Within r2SCAN+rVV10//rev-vdW-DF2, the elementary step *ScCl3 + *Al → *ScCl2 + *AlCl on the Al–Sc-terminated (111) surface of Al3Sc (remark: this method puts whole depositions too far uphill) is found to have a ΔE_rxn (species adsorbed separately) of 0.68 eV. Within r2SCAN+rVV10, the reaction Si-N + H2 → Si-H + H-N of one molecule with one Si-N bond in amorphous SiOCN with 11% H (modelled as Si40O40N18C10H14) (at one 1.77 Å bond picked as typical, with the attacked Si bonded to 1 O, 2 N and 1 C, and the leaving N to 3 Si at angles of 107° and 122° to the bond, before the molecule comes) (remark: the glass is a bond-switching model) is found to have a Bader charge on the attacked Si atom of 3.03 e and a Bader charge of the leaving nitrogen of -2.31 e.